Calculations on Ga₂AlN₃ (gallium aluminum nitride) in I-4m2 (-0.8% uniaxial strain along [110]) with r²SCAN yield an average Poisson strain of 0.282 %.